Simulation summary

| Compound | Symmetry | Functional | D(E_F) with spin-orbit interaction [per eV per atom] |
|---|---|---|---|
| Bi3Pd12Zn | No. 123 | r2SCAN | 0.28 |